| compound | symmetry | case | functional | remark | peak thermoelectric power factor per relaxation time at 300 K [×10¹⁰ W/(m K² s)] | peak thermoelectric power factor per relaxation time at 600 K [×10¹⁰ W/(m K² s)] | peak thermoelectric power factor per relaxation time at 900 K [×10¹⁰ W/(m K² s)] |
|---|---|---|---|---|---|---|---|
| SmMgTl | P-62m | conduction electrons | r2SCAN+SOC | The undoped crystal's own electrons and holes change the coefficient by 10 μV/K or more up to 10²⁰ per cm³ at 300 K, up to 10²¹ at 600 K and up to 10²¹ at 900 K, and the second set's often at heavier doping and lower temperature too. Those values hang on the overlap, and on giving electrons and holes the same relaxation time. r2SCAN can close a real gap. In the DFT code and without spin-orbit coupling, HSE06 gives these bands no gap | 6.4 | 19 | 22 |